Computed values

formula & symmetry & case & theory & efficiency of a flat lens's zone at 365 nm [%] \\
\hline
TaTiCaNaO6 & #7 & - & Meep, on r2SCAN with the gap of HSE06 & 78 \\
NbBiO4 & #52 & - & Meep, on r2SCAN with the gap of HSE06 & 86 \\
Li2Ti4O9 & P-3c1 & gap: G0W0, wavelength: 365, pitch: 164, height: 292 & Meep, on r2SCAN with the gap of G0W0@r2SCAN & 77 \\
Ti5Sc2O13 & #15 & - & Meep, on r2SCAN with the gap of HSE06 & 83 \\